Computed values

compound; space group; case; method; remark; result
Ta2Si3Ge; Amm2; -; AM05; -; heat of formation -0.47 eV per atom
ScYbSi₂; Amm2; -; MACE-MPA-0 (machine-learned potential); -; wavenumber of the lowest-lying optical phonon at the Brillouin zone centre (negative if imaginary) 134.1 cm-1
SnPbBi₂O₆; R-3; -; rSCAN; doubtful; hole effective mass mh* harmonically averaged over directions 0.949 mₑ
GeSiCSn; Cm; -3% biaxial strain in the (001) plane; PBE; -; mean atomic volume 18.1 Å^3/atom